Cl atom transfer from adsorbed SiBr3Cl to the Si-terminated C54-TiSi2(111) surface, leaving SiBr3* was studied in r²SCAN+rVV10//rev-vdW-DF2 (remark: the same calculation in rev-vdW-DF2 missed its lab check), where its activation energy (E_a) relative to the adsorbed reactant state equals 0.68 eV and its transition-state energy referenced to the vapour-phase reactant equals 0.20 eV.